{"compound": "CdSbS2Br", "space_group": "C2/m", "system": "(010) surface, 7.8 Å film", "method": "r2SCAN+D3(BJ)", "E_vac − E_CBM [eV]": 4.07}
{"compound": "ordered Ga0.75Al0.25N", "space_group": "P3m1, no. 156", "system": "(11-20) face, 7.9 Å thick film", "method": "PBE0@PBE", "E_vac − E_CBM [eV]": 3.08}
{"compound": "beta-GaS", "space_group": "P63/mmc", "system": "sheet, 2 layers", "method": "PBE+D3(BJ)", "E_vac − E_CBM [eV]": 3.91}
{"compound": "BiSbSe3", "space_group": "R3m, no. 160", "system": "nanosheet, thickness of 2 layers", "method": "LDA", "E_vac − E_CBM [eV]": 5.38}
{"compound": "T2-MgAl2C2", "space_group": "P-3m1, no. 164", "system": "(10-11) face, 5.2 Å thick film", "method": "HSE06@PBE", "E_vac − E_CBM [eV]": 2.06}
{"compound": "TiGaCl6", "system": "neutral Ti vacancy in a sheet, 32-atom cell", "method": "HSE06", "E_vac − E_CBM [eV]": 5.40}
{"compound": "CaCdF4", "space_group": "Pmmn", "system": "(100) surface, 3.9 Å film", "method": "PBEsol+D3", "E_vac − E_CBM [eV]": 3.04}
{"compound": "zinc-blende MgSe", "space_group": "F-43m, no. 216", "system": "(110) face, 8.4 Å thick film", "method": "PBEsol", "E_vac − E_CBM [eV]": 3.54}
{"compound": "GeBi2Se2Te2", "space_group": "R3m, no. 160", "system": "nanosheet, 1-layer slab", "method": "PBE", "remark": "doubtful", "E_vac − E_CBM [eV]": 5.46}
{"compound": "Sc3InAlN5 (scandium indium aluminum nitride)", "space_group": "I4mm, no. 107", "system": "(110) face, 6.7 Å thick film", "method": "PBEsol", "E_vac − E_CBM [eV]": 2.91}
{"compound": "3C-SiC", "space_group": "F-43m, no. 216", "system": "(110) face, H-capped slab of thickness 6.2 Å", "method": "PBE", "E_vac − E_CBM [eV]": 2.73}
{"compound": "ZrSnS4 (zirconium tin sulfide)", "space_group": "P2/m, no. 10", "system": "nanosheet, thickness of 3 layers", "method": "HSE06", "E_vac − E_CBM [eV]": 6.21}
{"compound": "SnCSi6", "space_group": "R3m", "system": "(11-20) surface, 3.8 Å film", "method": "PBE", "E_vac − E_CBM [eV]": 4.49}
{"compound": "PtS2 (platinum sulfide)", "space_group": "P-3m1, no. 164", "system": "nanosheet, 1-layer slab", "method": "PBE+D3(BJ)", "E_vac − E_CBM [eV]": 4.52}
{"compound": "ordered ZnS0.8Te0.2", "space_group": "I-4m2, no. 119", "system": "(100) face, 3.9 Å thick film", "method": "PBE", "remark": "doubtful: the cells may differ in a second way, such as a distortion that only some of them made, so their differences needn't come from the stated change", "E_vac − E_CBM [eV]": 3.16}
{"compound": "berndtite (SnS2)", "space_group": "P-3m1, no. 164", "system": "nanosheet, thickness of 3 layers", "method": "PBE+D3(BJ)", "E_vac − E_CBM [eV]": 5.22, "expt.": "SnS2 (P-3m1): electron affinity 4.24 eV"}